Simulation summary

DFT-PBEsol run on polar orthorhombic (Pca21) Hf0.5Zr0.5O2 with Gd on 6.25% of the cation sites, Ge on 3.12% of the cation sites and compensating vacancies on 1.56% of the O sites, stress-free, one quasi-random Zr15Hf14Gd2GeO63 cell, uniform polarization reversal through the tetragonal structure (remark: not checked against measurements) finished: polarization switching barrier = 37.5 meV per formula unit, relative energy of the reversed state (initial state = 0, dopants not redistributed) = 20.7 meV per formula unit, Ps along c (ΔP/2) = 46.2 μC cm⁻²
binary-encounter-Bethe (BEB) theory on Hartree-Fock orbitals with an ωB97M-V threshold run on gaseous ZrCp(OH)2, name: (cyclopentadienyl)dihydroxozirconium (remark: not checked against measurements; Hartree-Fock's electronic state may differ from DFT's) finished: electron-impact total ionization cross section (TICS) at 8 eV = 0.466 Å², electron-impact total ionization cross section (TICS) at 10 eV = 1.12 Å², electron-impact total ionization cross section (TICS) at 12 eV = 2.11 Å², electron-impact total ionization cross section (TICS) at 15 eV = 3.84 Å², electron-impact total ionization cross section (TICS) at 20 eV = 7.54 Å², electron-impact total ionization cross section (TICS) at 30 eV = 13.0 Å²
DFT-r2SCAN run on Hf2PdSb3 [No. 115] finished: lattice parameter along the a axis = 3.937 Å, cell parameter along the c axis = 8.561 Å
transition-state theory on HSE06-D3(BJ)//r2SCAN+rVV10 run on amorphous SiO2 with 4.1 OH per nm², reaction O-H* + Ru(cymene)(chd) → O-Ru(cymene)(chd·H)* (Ru(cymene)(chd) = (1,3-cyclohexadiene)(p-cymene)ruthenium) at a full inhibitor layer of (dimethylamino)trimethylsilane (bound by SiMe3(NMe2) + H* → SiC3H9* + C2H7N; 2.8 per nm²), 1.45 nm² cell, gas at 10 Pa (remark: not checked against measurements; a spectator ligand has slipped on or left its metal; one patch of a glass that a learned potential made; the product can fall back, so it assumes a further step that takes 1 s; the slab has a lower form; with estimated vibrations) finished: log10(r_net / s⁻¹) per site at 150 °C, competing reactions neglected = -35.9, log10(r_net / s⁻¹) per site at 250 °C, competing reactions neglected = -32.2, log10(r_net / s⁻¹) per site at 350 °C, competing reactions neglected = -29.6
LAK on r2SCAN geometries run on amorphous InGaZnO4 quenched at 3 K/ps, O atom (bonded to 1 In, 1 Ga and 2 Zn; 3.64 Å from the defect) at interstitial H (charge +1; as a hydroxyl; nearest metals Ga at 2.3 Å, In at 2.5 Å, In at 2.8 Å, In at 3.1 Å and Zn at 3.2 Å) (remark: such values missed their lab check; a learned potential made the glass; the sign means little, as η is near 1) finished: C_Q(¹⁷O) = -2.77 MHz
transition-state theory with Eckart tunneling on PW6B95-D3(BJ)//ωB97X-D3(BJ) run on the gas-phase addition WOCl4 + HI → W(OH)Cl4I (remark: not checked against measurements; may be far slower at low pressure) finished: decadic logarithm of the reaction rate constant in cm³ per molecule per second at 100 °C in the high-pressure limit = -25.8, decadic logarithm of the reaction rate constant in cm³ per molecule per second at 200 °C in the high-pressure limit = -23.3, decadic logarithm of the reaction rate constant in cm³ per molecule per second at 300 °C in the high-pressure limit = -21.5, decadic logarithm of the reaction rate constant in cm³ per molecule per second at 400 °C in the high-pressure limit = -20.3
r2SCAN+rVV10 run on wz-GaN:Li,Hf with 12.5% Li and 25% Hf as percentages of all cation sites, stress-free, one quasi-random Ga30Hf12Li6N48 cell finished: mean Ga charge state from Bader partitioning, positive for electron loss = 1.65 e, mean Li charge state from Bader partitioning, positive for electron loss = 0.88 e, mean Hf charge state from Bader partitioning, positive for electron loss = 2.33 e, mean N charge state from Bader partitioning, positive for electron loss = -1.72 e
RPBE//rev-vdW-DF2 run on BH overlayer on Ru(10-15), 1.35 nm² cell (remark: lies above a mixture of thinner and denser layers in rev-vdW-DF2) finished: average formation energy per adsorbed species at 8.9 per square nanometre, relative to BH3 and H2 in the gas phase = -1.63 eV